Computed values

Crystal  Case  Functional  Shortest nonbonded distance from adsorbate H to surface H [Å]
SiMe4 adsorbed on Si(100)-(2×1), with one H on each dimer atom  intact molecule, surface coverage 0.85 nm^-2  r2SCAN+rVV10  2.35